{"compound": "SiO2(101) (α-cristobalite, 4.9 single silanols/nm²)", "system": "band of the Si-O stretch of OH bonded to Hf and Si (mixed with the torsion of OH bonded to Si; 2 modes per cell) at the reacting site before the step Hf-O-H* + GaMe3 → Hf-O-GaMe2* + CH4 (earlier: HfCl4 binds at O-H and loses Cl as HCl, then H2O replaces the grafted group's Cl with OH, releasing HCl (three times)), 1.6 nm² supercell", "method": "rev-vdW-DF2", "remark": "such values missed their lab check in r2SCAN+rVV10", "intensity-weighted mean harmonic frequency [cm-1]": 821}
{"compound": "(NH2 + H)/Si(100)-(2×1) with one pair on every dimer and all pairs oriented alike along the row", "system": "band of the N-C stretch of CH2 bonded to C and N (mixed with the C-C stretch of CH3 bonded to C; wag of NH2 bonded to Hf and Si; the lower in wavenumber of 2 such; one mode per cell) at the reacting site after the step N-H* + Hf(NEtMe)4 → N-Hf(NEtMe)3* + HNEtMe, 1.2 nm² supercell", "method": "PBEsol", "remark": "the product may have lower forms", "harmonic frequency ω [cm-1]": 862}
{"compound": "β-Si3N4(0001) with 6.0 NH2 and 6.0 NH per nm²", "system": "band of the wag of NH2 bonded to Hf and Si (the 3rd highest in wavenumber of 3 such; one mode per cell) at the reacting site after the step N-H* + HfCl4 → N-HfCl3* + HCl, 1.5 nm² cell", "method": "PBEsol", "remark": "such values missed their lab check in r2SCAN+rVV10; the product may have lower forms; less sure, as it couples to atoms that were held", "harmonic frequency ω [cm-1]": 703}
{"compound": "bare Ru(0001)", "system": "band of the rock of CH3 bonded to N (the 2nd highest in wavenumber of 3 such; one mode per cell) at the reacting site before the step SiMe3* → SiMe2* + Me* (earlier: SiMe3(NMe2) dissociates at its bond to NMe2), 1.0 nm² cell", "method": "r²SCAN+rVV10", "remark": "such values missed their lab check in r2SCAN+rVV10", "harmonic frequency ω [cm-1]": 1115, "harmonic wavenumber ν̃ of the deuterated analogue (D instead of H) [cm-1]": 913}
{"compound": "hydroxylated monoclinic HfO2(-111), with 2.3 terminal OH and 2.3 bridging OH per nm²", "system": "band of the rock of CH2 bonded to Al and C (mixed with the Al-O stretch of OH bonded to Al and Hf; bend of OH bonded to Al and Hf; the higher in wavenumber of 2 such; one mode per cell) at the reacting site after the step O-H* + AlEt3 → O-AlEt2* + C2H6, 1.3 nm² cell", "method": "rev-vdW-DF2", "remark": "such values missed their lab check in r2SCAN+rVV10; the product may have lower forms", "harmonic frequency ω [cm-1]": 619}
{"compound": "GaN", "system": "complex formed by a Be-for-Ga substitution and a F-for-N substitution, charge -1, C1 but nearly Cs symmetry, local vibrational mode: the 3rd highest of 4, in a phonon gap", "method": "PBEsol at r²SCAN's lattice", "remark": "its lab check passed, but had no case like this", "harmonic frequency ω [cm-1]": 450}
{"compound": "ZnSe", "system": "complex formed by an Al-for-Zn substitution and a Li-for-Zn substitution, charge 0, Cs symmetry, local vibrational mode: the highest of 6, mainly a stretch of Se-Li", "method": "PBEsol at r²SCAN's lattice", "harmonic vibrational frequency (64-site supercell, single k-point) [cm-1]": 380}
{"compound": "bare Mo(110)", "system": "band of the antisymmetric deformation of CH3 bonded to Ga and Mo (the higher in wavenumber of 2 such; one mode per cell) at the reacting site after the step GaMe3 → GaMe2* + Me*, 1.1 nm² cell", "method": "PBEsol", "remark": "such values missed their lab check in r2SCAN+rVV10; the product may have lower forms", "harmonic frequency ω [cm-1]": 1350}